Within r2SCANh+SOC, Ca2CdIBr5 in Cm (+1.2% uniaxial strain along [010]) is found to have a calculated band gap of 3.7 eV. orthorhombic LaTi2CoIr in Cmcm was studied in BEEF-vdW, where its calculated band gap equals 0.0 eV.